ZrO$_2$ [P4$_2$/nmc, tetragonal], Rh substitutional on Zr (RhZr) by r²SCAN -> rhodium Bader net charge at a total defect charge of +4 2.07 e, rhodium Bader net charge at a total defect charge of +3 1.93 e, rhodium Bader net charge at a total defect charge of +2 1.73 e, rhodium Bader net charge at a total defect charge of +1 1.89 e, rhodium Bader net charge at a total defect charge of 0 1.68 e, rhodium Bader net charge at a total defect charge of -1 1.40 e